Simulation summary

[r²SCAN] interstitial F at the coincidence interface of C54 TiSi2(001) with Ru(0001), interface of 1:3 surface cells with one solute atom in each 0.79 nm², lattices rotated 29.9° relative to each other, Ru strain components 2% and 1.4%, shortest cell edge a and longest c (remark: not checked against measurements; an idealized interface, with no sites tried inside the Ru): segregation energy from an interstitial site in bulk TiSi2 (negative if bound) (most stable site) = -0.45 eV
[ωB97M-V without VV10//ωB97X-D3(BJ)] gaseous PdMe, name: methylpalladium: dipole moment = 1.72 D
[GGA-PBEsol] 4H-SiC (P63mc), Be on C's site, 4H polytype, quasi-cubic (k) C site, charge -2: distance from Be to Si (the 3 nearest Si) = 1.94 Å, stretching force constant between Be and Si (the 3 nearest Si) = 14.5 eV/Å², distance from Be to Si (the 4th nearest Si) = 1.95 Å, stretching force constant between Be and Si (the 4th nearest Si) = 13.7 eV/Å²
[r2SCAN+rVV10] atomic O on H/Ge(110) with a single H bonded to each top Ge atom, θ = 0.74 nm⁻² (remark: not checked against measurements; at best metastable, as a reacted form is lower in r2SCAN+rVV10; a bond of the surface opens): adsorption energy (negative if bound) = -4.85 eV, adsorption energy (against half a free O2 molecule) = -2.01 eV
[HSE] ZnGaInO4 (P2/m), V(Zn), ordered-cation model, N↑ − N↓ equivalent to 1 μB at q = -1 and 0 μB at q = -2 (remark: one charge is never the lowest (negative U); such values missed their lab check): relaxation energy (charge -1, from the geometry of charge -2) = 0.76 eV, Huang Rhys factor (charge -1, from the geometry of charge -2) = 21, effective phonon energy (charge -1, along the -1/-2 configuration coordinate) = 29 meV, relaxation energy (charge -2, from the geometry of charge -1) = 1.10 eV, Huang Rhys factor (charge -2, from the geometry of charge -1) = 28, effective phonon energy (charge -2, along the -1/-2 configuration coordinate) = 34 meV
[LAK on r2SCAN geometries] Ga-Zn-O in the amorphous phase (Ga:Zn at. ratio 2:1), O atom (bonded to 2 Ga and 2 Zn at 1.90 to 2.09 Å), quenched sample no. 1, free of defects (remark: such values missed their lab check; a learned potential made the glass): quadrupole coupling C_Q of ¹⁷O = 2.88 MHz
[r2SCAN+rVV10] (2,4-dimethylpentadienyl)(ethylcyclopentadienyl)ruthenium adsorbed on amorphous Si2N2O with 1.7 NH2, 3.4 OH and 3.4 NH per nm², coverage 0.85 × 10¹⁴ cm⁻², molecular state (remark: one small patch, and a learned potential made the glass; the surface is metastable, as it has a lower form): deformation energy of the surface = 0.07 eV, deformation energy of the adsorbate = 0.01 eV, interaction energy of the deformed adsorbate and surface = -1.03 eV, nonlocal dispersion term of the adsorption energy = -0.61 eV
[PBEsol on HSE06 geometries] monoclinic HfO2 (P21/c), Mn on Hf's site, charge +1, spin 2, about C1 symmetry, nucleus: Mn with 6 O at 1.84 to 2.07 Å, part of the defect and with the most spin (remark: the ground state is unsure): net spin on the atom (in its Voronoi cell) = 2.765 electrons
[ωB97M-V//r2SCAN+rVV10] hydroxylated m-ZrO2(-111) surface (4.5 bridging OH/nm²), H2O adsorbed on a full inhibitor layer of butylphosphonic acid (bound by BuPO3H2 + OH* → PC4H10O3* + H2O; 4.5 per nm²), 1.33 nm² of surface per supercell (remark: r2SCAN+rVV10 missed its lab check on layers' densities and losses; the reference surface relaxed to a lower form): molecular adsorption energy (negative if bound) = -0.40 eV
[r2SCAN on r2SCAN+rVV10 geometries] a-SiO2 with OH coverage of 4.1 nm⁻², Cl atom (bonded to Al; accepting an H bond from O; one of 3 alike) of intact adsorbed AlCl3, θ = 0.69 nm⁻² (remark: one small patch, and a learned potential made the glass; the surface is metastable, as it has a lower form): Bader charge of Cl (ground state) = -0.80 e, Bader charge of Cl (with the core hole, counting its charge) = 0.04 e, adsorbate's gain of Bader electrons with the core hole (which overstates the charge transfer) = 0.08, range of the initial-state Cl 2p3/2 shifts over the like atoms (highest less lowest) = 0.46 eV
[r2SCAN+rVV10] 1L MoS2, adsorbed fluorine at an areal density of 5.7 atoms/nm², periodic surface cell, 1.40 nm² in area (remark: a rebuilt layer, which a real surface needn't reach; its electronic state is in doubt): number of broken back bonds in the cell = 8
[transition-state theory on rev-vdW-DF2//r2SCAN+rVV10] clean Ru(0001), reaction HfCp(NMe2)3 → Hf(C5H5)(NMe2)2* + NMe2* (HfCp(NMe2)3 = (cyclopentadienyl)tris(dimethylamido)hafnium) at a full inhibitor layer of butylphosphonic acid (bound by BuPO3H2 → PC4H10O3* + ½ H2; 5.7 per nm²), less one molecule per cell,, 1.57 nm² supercell, gas pressure 10 Pa (remark: not checked against measurements; a surface atom is drawn up, over an unknown barrier; from a constrained structure, not a true saddle; its electronic state is in doubt; the final products' energy is unknown; the reference layer relaxed to a lower form; with estimated vibrations): log10 of the net rate per site in s⁻¹, ignoring competing reactions (150 °C) = -94.7, log10 of the net rate per site in s⁻¹, ignoring competing reactions (250 °C) = -77.9, log10 of the net rate per site in s⁻¹, ignoring competing reactions (350 °C) = -66.5
[transition-state theory on r2SCAN+rVV10] amorphous Al2O3 with 7.2×10¹⁴ OH/cm², tricarbonyl(cycloheptatriene)molybdenum adsorbed on a full inhibitor layer of aniline (bound by aniline + OH* → C6H6N* + H2O; 4.5 per nm²), 1.11 nm² supercell, gas pressure 10 Pa (remark: not checked against measurements; one patch of a glass that a learned potential made; the slab has a lower form; with estimated vibrations): log10 of the equilibrium fractional coverage by the intact molecule, ignoring reactions (250 °C) = -9.2
[ωB97X-D3(BJ)] transition state of the gas-phase protolysis MoO2Br2 + (CH3)3CNH2 → MoO2((CH3)3CNH)Br + HBr, on the S = 0 spin surface: magnitude of the imaginary frequency = 746 cm-1, total Hirshfeld charge on the first reactant's atoms = -0.18 e
[DLPNO-CCSD(T)/CBS//B3LYP-D4 plus ωB97M-V/SMD solvation] Si-N bond breaking by acid hydrolysis (H3O⁺ in water, Si3N4 cluster model Si(OH)3-NHSiH3), 1 M etchant, 3 more waters treated explicitly, associative channel (remark: this method missed its lab check; in ωB97M-V/SMD it lies below a neighboring minimum, so is no barrier from that side): Gibbs energy of the second transition state relative to the separated reactants (H transfer, 25 °C) = 34.7 kJ/mol
[r2SCAN+rVV10] free-standing (010) slab of antipolar orthorhombic (Pbca) Hf0.5Zr0.5O2 with 6 cation layers, +1.5% equibiaxial strain, adsorbate-free, plane-by-plane Hf/Zr alternation, hkl relative to a 10.0 × 5.2 × 5.1 Å cell (remark: this method missed its lab check): change from the bulk in the spacing between cation layers 1 and 2 (counted from the face with the higher vacuum level) = -3.8 %, change from the bulk in the spacing between cation layers 2 and 3 (counted from the face with the higher vacuum level) = 0.5 %, change from the bulk in the spacing between cation layers 3 and 4 (counted from the face with the higher vacuum level) = 0.3 %, change from the bulk in the spacing between cation layers 4 and 5 (counted from the face with the higher vacuum level) = 0.5 %, change from the bulk in the spacing between cation layers 5 and 6 (counted from the face with the higher vacuum level) = -4.3 %
[optB88-vdW//rev-vdW-DF2] SiH3SiHSiH3* → SiH3SiH* + SiH3* on Si-terminated PtSi(011) (b < a < c) (remark: the same calculation in rev-vdW-DF2 missed its lab check; an earlier saddle may be higher): activation barrier from the adsorbed reactant = 0.77 eV
[HSE06 on r2SCAN geometries] In-Ga-O in the amorphous phase (In:Ga at. ratio 2:1), In atom (neighbours O at 2.06, 2.12 and 2.12 Å; nearest metal In at 3.26 Å; 3.37 Å from the defect) with the most spin in its sphere at an O vacancy holding one H (charge 0; as H on metal; the missing O was bonded to 2 In and 1 Ga; nearest metals Ga at 1.9 Å, In at 2.2 Å, In at 2.3 Å, In at 3.4 Å and In at 3.5 Å) (remark: not checked against measurements; a learned potential made the glass; this method's Ga and In couplings were 30 to 70% too small in two measured radicals; the isotropic part lacks core polarization; this form is never the stable one in HSE06): isotropic ¹¹⁵In hyperfine coupling = 5544 MHz, principal ¹¹⁵In hyperfine value (smallest in size) = 5441 MHz, principal ¹¹⁵In hyperfine value (middle in size) = 5447 MHz, principal ¹¹⁵In hyperfine value (largest in size) = 5745 MHz
[rev-vdW-DF2] B in place of one Rh atom in the top plane of the Rh(111) surface, B relaxes off the site: height of B above the clean surface's top atoms = -0.58 Å, displacement of B from the lattice site = 1.16 Å, distance from B to the nearest Rh = 2.06 Å, Bader charge of B = 0.26 e, largest displacement of a host atom = 0.09 Å
[B2GP-PLYP-D3(BJ)//ωB97X-D3(BJ)] the gas-phase dissociative ionization e⁻ + Ir(CO)(CNMe) → Ir(CNMe)⁺ + CO + 2 e⁻, CNMe: methyl isocyanide (remark: not checked against measurements): thermochemical threshold energy at 0 K = 9.87 eV
[HSE06 on r2SCAN geometries] Bi-doped SiGe (F-43m, 6.25% of Si sites substituted, 1.5×10²¹ cm⁻³), neutral dopants arranged periodically in an ordered alloy, fixed undoped r2SCAN cell, without spin-orbit interaction (remark: not checked against measurements; the sampled k-points may miss some valleys): Fermi level above the conduction band edge = 0.356 eV
[RPBE//r2SCAN+rVV10] bare Cu(111), reaction acetone → C3H5O* + H* (by C-H scission), 0.88 nm² cell (remark: r2SCAN+rVV10 missed its lab check on barriers): activation barrier (from the adsorbed state) = 1.38 eV, transition-state energy (relative to the separated reactants) = 1.70 eV
[PBE0-D3(BJ)//ωB97X-D3(BJ)] process e⁻ + NiCl2(OH2) → NiCl2⁻ + H2O (DEA, gas phase) (remark: not checked against measurements): thermochemical threshold energy at 0 K = -2.10 eV
[rev-vdW-DF2] adlayer of Cp on N-terminated ε-TaN(10-11), slab area 1.96 × 10⁻¹⁴ cm² per cell: work function (0.5 per nm²) = 4.00 eV, mean Bader charge per adsorbate (0.5 per nm²) = -0.98 e, work function (1.0 per nm²) = 3.73 eV, mean Bader charge per adsorbate (1.0 per nm²) = -0.72 e, work function (1.5 per nm²) = 3.56 eV, mean Bader charge per adsorbate (1.5 per nm²) = -0.84 e
[rev-vdW-DF2] reaction SiF* + H* → HF* + Si* on Si-terminated C49-TiSi2(021) (axes a < c < b): F-Si distance in the transition state (breaking bond) = 1.99 Å, F-H distance in the transition state (forming bond) = 1.15 Å, magnitude of the transition state's imaginary frequency (rigid slab) = 800 cm-1, net Bader charge on the adsorbate in the transition state = 0.04 e, zero-point correction to the forward barrier = -0.09 eV
[PBEsol + Boltzmann transport with a constant mean free path] CuZrSi2 (P4/nmm), after r2SCAN structural relaxation (remark: not checked against measurements): transverse orbital magnetoresistance Δρ/ρ (averaged over three axes, with field times mean free path at 100 T nm) = 2.1 %, transverse orbital magnetoresistance Δρ/ρ (averaged over three axes, with field times mean free path at 1000 T nm) = 51 %, longitudinal orbital magnetoresistance Δρ/ρ (averaged over three axes, with field times mean free path at 100 T nm) = 1.1 %, longitudinal orbital magnetoresistance Δρ/ρ (averaged over three axes, with field times mean free path at 1000 T nm) = 17 %
[transition-state theory on r2SCAN+rVV10] bare W(110), reaction HfCp(NMe2)3 → C11H22HfN3* + H* (by C-H scission; HfCp(NMe2)3 = (cyclopentadienyl)tris(dimethylamido)hafnium) at a full inhibitor layer of trimethoxy(propyl)silane (bound by Si(nPr)(OMe)3 → SiC5H13O2* + CH2O* + ½ H2; 2.0 per nm²), less one molecule per cell,, 1.48 nm² cell, gas at 10 Pa (remark: not checked against measurements; the reference layer relaxed to a lower form; with estimated vibrations): Arrhenius activation energy of the reaction from the adsorbed state (250 °C) = 0.55 eV, log10 of the prefactor of the reaction from the adsorbed state in s⁻¹ (250 °C) = 13.1, log10 of the rate constant of the reaction from the adsorbed state in s⁻¹ (250 °C) = 7.8, log10 of the reverse rate constant in s⁻¹ (250 °C) = 1.6, log10 of the reaction probability per collision (250 °C) = 0.0
[HSE06//r2SCAN+rVV10] Si(100)-(2×1), with one OH and one H on each dimer, and every OH on the same side of the row, after replacing 3.4 OH per nm² by F, reaction OH(surface) + HF(g) → F(surface) + H2O(g), 1.18 nm² cell (remark: r2SCAN+rVV10 missed its lab check on metals): mean reaction energy (from zero up to this coverage) = -0.37 eV, mean reaction energy (from 2.5 per nm² up to this coverage) = -0.38 eV
[ωB97M(2) with measured sublimation enthalpies and rev-vdW-DF2's formation energy of the solid] the reaction Ni(CH2CHCH2)Cp(g) + 1/2 Si2H6(g) → NiSi(s) + 8/5 CpH(g) + 17/10 H2(g) (remark: the same calculation in ωB97M-V missed its lab check): reaction enthalpy at 298 K = -0.20 eV
[rev-vdW-DF2] Ni in place of one Al atom in the top plane of the Al/Ni-terminated NiAl(110) surface: height of Ni above the clean surface's top atoms = -0.19 Å, displacement of Ni from the lattice site = 0.19 Å, distance from Ni to the nearest Ni = 2.47 Å, distance from Ni to the nearest Al = 2.76 Å, Bader charge of Ni = -0.21 e, largest displacement of a host atom = 0.12 Å
[GGA-PBEsol] cubic diamond (C), Zn(i), zero net charge (remark: from a small supercell, whose images affect the defect strongly): distance from Zn to C (the 5th nearest C) = 1.91 Å, stretching force constant between Zn and C (the 5th nearest C) = 11.0 eV/Å²
[HISS] Al on In's site near the interface of amorphous HfO2 on amorphous In3GaZn2O8, 3.3 Å into the amorphous In3GaZn2O8 from interface 1 (remark: one site in one model; a metastable level in HSE06; includes a wider rearrangement of the stack; the same calculation in HSE06 missed its lab check): transition level above valence band of amorphous In3GaZn2O8 (+2/+1) = 1.86 eV